Within DFT (r2SCAN), a single F atom inserted into amorphous W2C (mean of all supercells, at the rate-limiting saddle of the lowest-barrier percolating path) (remark: a learned potential made the glass) is found to have a distance from F to the nearest host atom of 2.05 angstrom and a nearest-neighbour count of F of 4.7.